Calculated properties

breakdown of CHC already adsorbed on Si-terminated Mo3Si(110) into CH* and adsorbed C was studied in optB88-vdW//rev-vdW-DF2 (remark: not checked against measurements), where its ΔE_rxn (species adsorbed separately) equals 0.89 eV.
Within optB88-vdW//rev-vdW-DF2, the reaction MoCp(CO)2(NO)* + O* → MoCp(CO)(NO)* + CO2* on Mo(321) (remark: this method puts whole depositions too far uphill) is found to have a ΔE_rxn (species adsorbed separately) of 1.02 eV.